When RbW2O6 (Pmma) is calculated with DFT-r2SCAN, the volume is 13.8 Å^3/atom.